Computed values

When the (110) surface of AgY (Pm-3m) (7.6 Å film) is calculated with r2SCAN meta-GGA, the surface energy is 1.10 J/m².